Simulation summary

surface reaction MoBr<sub>4</sub>(a) → MoBr<sub>3</sub>(a) + Br(a) on the Si termination of Mo<sub>3</sub>Si(110) in the presence of 8.9 preadsorbed Si atoms per nm², lateral cell area: 1.35 nm² by harmonic transition-state theory on RPBE//rev-vdW-DF2 (remark: an adsorbed state may be short-lived; the saddle has no imaginary mode on a rigid slab; may be too fast, as any rise to the separated fragments isn't counted) → lg(k<sub>fwd</sub>/s⁻¹) at 200 °C 12.2, lg(k<sub>fwd</sub>/s⁻¹) at 300 °C 12.2, lg(k<sub>fwd</sub>/s⁻¹) at 400 °C 12.2
α-cristobalite SiO2(101) with 4.9 single silanols per nm², reaction O-Zr(NEtMe)3* + OH → O-Zr(NEtMe)2(NMeCHMe)* + H2O (hydrogen abstraction by a radical; following O-H* + Zr(NEtMe)4 → O-Zr(NEtMe)3* + HNEtMe; the grafted Zr is bonded to one O and one OH of the surface), 1.63 nm² cell by r2SCAN+rVV10 → change in zero-point energy from isolated reactants to isolated products -0.03 eV
amorphous In-Zn oxide (In:Zn = 1:3), O atom (neighbours Zn at 1.94 Å (which has 4 O), Zn at 1.96 Å (4 O), Zn at 2.01 Å (4 O), Zn at 2.01 Å (3 O); 2.4 Å from the defect) at an O vacancy (charge 0; the missing O was bonded to 2 In and 1 Zn; nearest metals Zn at 1.2 Å, In at 1.9 Å, In at 2.1 Å, Zn at 3.2 Å and Zn at 3.4 Å) by HSE06 on r2SCAN geometries (remark: such values missed their lab check; a learned potential made the glass) → ¹⁷O quadrupole coupling constant (C_Q) -1.26 MHz, EFG tensor asymmetry 0.82
hydroxylated rutile-SnO<sub>2</sub>(110) carrying 4.7 terminal OH nm⁻² and 4.7 bridging OH nm⁻², reaction O-H* + SiH3(NiPr2) → O-SiH3* + HNiPr2 (first ligand exchange), lateral cell area of 1.29 nm² by r2SCAN+rVV10 (remark: other bonds change too; sensitive to the slab's thickness) → length of the newly formed Si-O bond in the product 1.64 Å
rhombohedral BaTiO<sub>3</sub>, erbium incorporated on the barium sublattice (Er<sub>Ba</sub>) by DFT-HSE06 (remark: this method missed its lab check on levels) → emission linewidth at 300 K for hole capture by the 0 charge state 0.69 eV
Ge–O bond scission in Ge(OH)<sub>3</sub>-OGe(OH)<sub>3</sub>, a molecular model of GeO<sub>2</sub>, via acidic hydrolysis with H<sub>3</sub>O⁺ in water, with 6 extra explicit water molecules and 1 M etchant, via an associative route by LC-ωPBE-D3(BJ)/SMD//B3LYP-D4 (remark: this method missed its lab check; probably too high, as the hydronium must stay beside the bond) → Int3 adduct free energy vs. free reactants (25 °C) 44.3 kJ/mol, Gibbs free energy change at 25 °C on going from the separated reactants to transition state 4 (breaking of the Ge-O bond) 46.1 kJ/mol, Gibbs free energy of the product complex relative to the separated reactants at 25 °C 21.6 kJ/mol
B diffusion along the Σ7 (21-30)[0001] symmetric tilt grain boundary in hcp Ru by DFT-PBEsol (remark: the same calculation in r2SCAN missed its lab check) → migration activation energy E<sub>m</sub> of the B interstitial along [0001] 1.24 eV, migration activation energy E<sub>m</sub> of the B interstitial along [4-510] 2.46 eV
amorphous In-Ga-Zn oxide (In:Ga:Zn = 2:1:2), O atom (bonded to 1 In and 3 Zn at 1.92 to 2.13 Å), defect-free, quenched sample 5 by HSE06 on r2SCAN geometries (remark: such values missed their lab check; a learned potential made the glass) → ¹⁷O quadrupole coupling constant (C_Q) -2.06 MHz
amorphous oxide of In and Ga in the atomic ratio 2:1, O atom (bonded to 3 In; 2.94 Å from the defect) at an O vacancy (charge 0; the missing O was bonded to 2 In and 1 Ga; nearest metals In at 1.6 Å, Ga at 1.7 Å, In at 2.6 Å, In at 3.3 Å and In at 3.6 Å) by DFT-r2SCAN (remark: such values missed their lab check; a learned potential made the glass) → ¹⁷O quadrupole coupling constant (C_Q) 5.61 MHz, EFG tensor asymmetry 0.41
amorphous In-Zn oxide (In:Zn = 1:1), In atom (bonded to 5 O; 2.95 Å from the defect) at interstitial H (charge -1; as a hydroxyl; nearest metals Zn at 2.5 Å, Zn at 2.5 Å, In at 2.6 Å, In at 2.9 Å and In at 3.1 Å) by HSE06 on r2SCAN geometries (remark: such values missed their lab check, which had only other elements; a learned potential made the glass; it may ionize in a larger cell; metals trap two of the electrons, and in HSE06 such forms are almost never as stable as charge +1; includes a lasting rearrangement of the glass) → QCC C_Q for In-115 298 MHz
amorphous phase of In-Ga-Zn-O with 1:1:4 cation stoichiometry, O atom (bonded to 1 In and 3 Zn at 1.96 to 2.19 Å), no defects, quench #5 by DFT-r2SCAN (remark: such values missed their lab check; a learned potential made the glass) → ¹⁷O quadrupole coupling constant (C_Q) -1.95 MHz, EFG tensor asymmetry 0.83
MgZnSe2 (P-4m2), interstitial Cl, an ordered alloy by DFT-HSE06 (remark: the guest may have taken a host atom's site) → shortest Cl–Mg bond length, q = +1 2.47 Å
the reaction cyclo[CCH2CH2CHCHCH2CH2CH]* + O* → cyclo[CCCH2CH2CHCHCH2CH2]* + OH* on Ir(100) by rev-vdW-DF2 (remark: not checked against measurements) → reaction energy for separately adsorbed reactants and products -0.82 eV
gaseous GaMe2(CH2SiMe3), name: dimethyl(trimethylsilylmethyl)gallium by binary-encounter-Bethe (BEB) theory on G0W0 levels//ωB97X-D3(BJ) (remark: not checked against measurements) → E(σ<sub>max</sub>) for electron-impact ionization 70 eV
SiH<sub>3</sub>SiHSiH<sub>3</sub> adsorbed on the Si-terminated HfSi(210) surface (b < c < a) by rev-vdW-DF2 (remark: this method missed its lab check) → formation energy (reference species: SiH<sub>4</sub>(g), H<sub>2</sub>(g)) -2.21 eV
Si-site vacancy close to the SiO<sub>2</sub>/4H-SiC interface, model 4 with SiO<sub>2</sub> on both polar faces, 6.4 Å deep in 4H-SiC from interface 2, SiO<sub>2</sub> on the (000-1) C face, 4-fold C-coordinated site by DFT-r2SCAN (remark: one site in one model; the defect moves or rebonds away from this site; the same calculation in HSE06 missed its lab check) → ε(+2/+1) − E<sub>VBM</sub>, 4H-SiC 0.86 eV
Mg1 Se4 Zn3 (P-43m), erbium incorporated on the magnesium sublattice (Er<sub>Mg</sub>), ordered compound, μ<sub>i</sub> set to the pure elements by r2SCAN with HSE06 band edges (remark: the guest's 4f shell is frozen; not checked against measurements) → defect formation energy at mid-gap -0.82 eV, favored charge state for the Fermi level at the gap center 1 e
tetragonal (P42/nmc) ZrO2 with Ge on 6.25% of the cation sites and Ce on 6.25% of the cation sites, stress-free, one quasi-random Zr28Ge2Ce2O64 cell by HSE06 on r2SCAN+rVV10 geometries (remark: not checked against measurements) → HOMO energy relative to the polar Pca2_1 phase, anion-aligned -0.10 eV, lowest unoccupied level relative to that of the polar Pca21 phase, aligned at the anions 0.00 eV
low-density a-InGaZnO<sub>4</sub> (ρ = 5.24 g/cm³), Zn atom (bonded to 4 O; 1.80 Å from the defect) at an O vacancy (charge +2; the missing O was bonded to 1 In, 1 Ga and 1 Zn; nearest metals Zn at 1.8 Å, In at 2.3 Å, Ga at 2.5 Å, Ga at 3.5 Å and In at 4.0 Å) by HSE06 on r2SCAN geometries (remark: such values missed their lab check; a learned potential made the glass; includes a lasting rearrangement of the glass) → ⁶⁷Zn quadrupole coupling C_Q (eQV_zz/h) -23.6 MHz
HfZrO4 (Pc), Si on Hf's site next to W on Hf's site, polar orthorhombic phase, Hf and Zr in alternate (001) planes, charge 0, spin 1, about C1 symmetry, nucleus: O with 1 W at 2.06 Å, 1 Hf at 2.10 Å and 1 Zr at 2.14 Å, 2.06 Å from the atom with the most spin by DD-PBE0 on HSE06 geometries → isotropic ¹⁷O hyperfine constant A<sub>iso</sub> 2.43 MHz, ¹⁷O anisotropic hfi parameter (A∥ − a)/2 2.15 MHz, ¹⁷O C<sub>Q</sub> 2.32 MHz, ∫(ρ↑ − ρ↓) dV over the atom's Voronoi cell 0.079 electrons
Al1 In1 P2 (P-4m2), silicon incorporated on the aluminum sublattice (Si<sub>Al</sub>), using elemental reference phases for the atomic chemical potentials by rev-vdW-DF2 with HSE06 band edges (remark: not checked against measurements) → defect formation energy at mid-gap 1.33 eV, favored charge state for the Fermi level at the gap center 1 e
β-Si<sub>3</sub>N<sub>4</sub>(0001) (NH<sub>2</sub>: 6.0 nm⁻², NH: 6.0 nm⁻²), band of the antisymmetric Si-N stretch of NH bonded to two Si (one mode per cell) at the reacting site before the step N-H* + Hf(NMe2)4 → N-Hf(NMe2)3* + HNMe2, A<sub>cell</sub> = 1.5 nm² by rev-vdW-DF2 (remark: not checked against measurements; less sure, as it couples to atoms that were held) → surface-normal component of the infrared intensity per cell 3.2 km/mol
ZrSiO<sub>4</sub> (amorphous), one triplet O2 molecule, static, min.-energy site, 1 cell, d(center–nearest atom) = 2.75 Å in pristine glass, min. contact d(O···O) = 2.85 Å by r2SCAN+rVV10 (remark: a learned potential made the glass; the search can miss sites where the gas takes an electron or reacts) → ω<sub>harm</sub> of the guest (highest mode, fixed host) 1620 cm-1, 2nd highest harmonic frequency of the guest (host atoms fixed) 160 cm-1, guest harm. vib. freq. (3rd highest, glass fixed) 140 cm-1, harmonic vibrational frequency of the guest's 4th highest mode with the glass atoms frozen 90 cm-1, harmonic vibrational frequency of the guest's 5th highest mode with the glass atoms frozen 80 cm-1, harmonic vibrational frequency of the guest's 6th highest mode with the glass atoms frozen 70 cm-1
N1 Ta2 (P-31m), In impurity, chemical-potential range limited by precipitation of the pure elements or by vacancies forming spontaneously, without other compounds as competing phases by DFT-r2SCAN (remark: not checked against measurements) → Ta-rich equilibrium activation enthalpy of interstitial diffusion, with its most stable site as the zero of energy 7.53 eV, N-rich equilibrium activation enthalpy of interstitial diffusion, with its most stable site as the zero of energy 9.08 eV